DFT results

F2Na2O5Ta2 in Cm by HSE06 → calculated least direct gap 5.06 eV, calculated band gap with spin-orbit coupling 4.93 eV
Li5Si2 in R-3m by r2SCAN+rVV10 → highest plasma frequency of any direction 4.66 eV, difference between the highest and the lowest plasma frequency 0.54 eV
SrRu2B2 in I4/mmm by r²SCAN → formation energy -0.41 eV/atom
MgSb2O6 in P42/mnm by HSE06, on the structure from r2SCAN+rVV10 → electronic permittivity in HSE06 3.67
GePb4S5 in P1 by r²SCAN → electron effective mass 0.28 m_e
Cl3HK6 in P3m1 by r2SCAN+rVV10 → volume 36.6 Å³/atom
Cs2NiTe4 in Cmcm by r2SCAN+rVV10 → volume 40.0 Å³/atom
yttrium sulfide in R-3c by PBEsol, fully quasi-harmonic → mean linear thermal expansion at 300 K in the full quasi-harmonic approximation by PBEsol 6.1 10⁻⁶/K
AlGeSr in P6_3/mmc by PBEsol → formation energy -0.50 eV/atom
I4PbSn in P2_1/m by r²SCAN → density-of-states mass of the electrons 1.65 mₑ, electron mass in the lightest direction 0.12 mₑ, electron mass in the heaviest direction 4.38 mₑ, electrons' distance to the next band at their edge 0.00 eV, density-of-states mass of the holes 2.16 mₑ, hole mass in the lightest direction 0.27 mₑ
LiN in I-4m2 by r²SCAN → magnetic moment 0.00 μB/atom
AcBrSi in P-3m1 by PBE → formation energy -1.27 eV/atom
RbAlAs2 in P42/mnm by r2SCAN+rVV10 → magnetic moment 0.00 μB/atom
BaPbGeI4 in P2/m by r2SCAN+rVV10 → formation energy -0.90 eV/atom
CFMgNaO3 in P-6 by r²SCAN → density 2.64 g/cm³, cohesive energy 5.23 eV/atom
BaBi8La7 in Pmmm by r2SCAN+rVV10 → formation energy -1.24 eV/atom
ScZn2Ga3 in P-3m1 by r²SCAN → mean ε2 of the transitions between bands from 800 to 2500 nm 89.3, mean absorption of a small sphere in water from 700 to 1350 nm 2.1 μm² per μm³, mean absorption of a small sphere in water from 400 to 700 nm 8.6 μm² per μm³
PbZr3 in Cmcm by PBEsol → resistivity at 300 K 59.1 μΩ cm
Ga3Mg5 in I4/mcm by r²SCAN → density 3.42 g/cm³, energy above competing phases 29 meV/atom, cohesive energy 2.26 eV/atom, states at Fermi level 0.33 per eV per atom
NaBa2AgH6 in P4/mmm by r²SCAN → density 4.68 g/cm³, energy above competing phases 37 meV/atom, cohesive energy 2.61 eV/atom
LaBN in C2/m by r²SCAN → magnetic moment 0.00 μB/atom
CGeMn3 in R-3m by PBE → density 7.40 g/cm³, energy above competing phases 61 meV/atom, cohesive energy 4.72 eV/atom, states at Fermi level 0.63 per eV per atom
Bi4Li4Sr3 in Immm by r2SCAN+rVV10 → density 6.22 g/cm³, energy above competing phases -3 meV/atom, cohesive energy 2.95 eV/atom, states at Fermi level 0.18 per eV per atom
Cu2GeS4Sr in P3_221 by HSE06 → calculated least direct gap 2.52 eV, density 4.11 g/cm³, energy above competing phases -34 meV/atom [experiment: Cu2GeS4Sr (trigonal): density 4.12 g/cm³ (from lattice parameters, X-ray)]
rock-salt SrS in Fm-3m by r²SCAN → electron effective mass 0.41 m_e
In3PSe3Sn in P3m1 by r²SCAN → calculated Kane energy of the transition across the least direct gap 3.03 eV
Bi2Rh in C2/m by r2SCAN+rVV10 → density 11.49 g/cm³, cohesive energy 3.78 eV/atom, states at Fermi level 0.434 per eV per atom [experiment: Bi2Rh (arsenopyrite, P21/c): density 11.79 g/cm³ (298 K)]
PtScZn in Pnma by r2SCAN, from the optical spectrum → plasma energy of the free electrons 3.98 eV
sodium tetrachlorobismuthate in P-1 by r²SCAN → static dielectric constant 23.2
LiPb2RbTe3 in R3m, gap: HSE06, wavelength: 589, thickness: 500 by r2SCAN+rVV10 → calculated Kane energy of the transition across the least direct gap 2.00 eV
PtSSi in P2_13 by HSE06 → formation energy -0.82 eV/atom
potassium iodate in I23 by r²SCAN → density 4.00 g/cm³, energy above competing phases 8 meV/atom, cohesive energy 3.11 eV/atom [experiment: KIO3 (P1): density 3930 kg/m³, or 3.93 g/cm³ (305 K)]